DFT results

According to DFT (LDA), ordered Hf₁.₅Ti₂.₅In (C2) (remark: doubtful: it includes the strain energy of another functional's geometry) has a mixing energy relative to Ti₄In and Hf₄In in the Immm structure of 17.96 meV atom⁻¹.